First-principles data

crystal  space group  theory  result
Gd3AlVS7  No. 173  r2SCAN shifted to the HSE06 gap  ordinary refractive index at 589 nm 2.65; refractive index along the c axis at 589 nm 2.69
La3O3Cl  No. 148  r2SCAN shifted to the HSE06 gap  ordinary refractive index at 589 nm 2.25; refractive index along the c axis at 589 nm 1.82
NbP3O9  No. 9  r2SCAN shifted to the HSE06 gap  n_b(589 nm) 1.74; n(589 nm) at 6° from c 1.81; refractive index at 589 nm nearly normal to the bc plane 2.01
K5NpS6  No. 12  r2SCAN+rVV10 shifted to the HSE06 gap  refractive index for 589 nm light polarised at an angle of 15° to the a-axis 2.61; n(589 nm) at 35° from c 2.63; n_b(589 nm) 2.63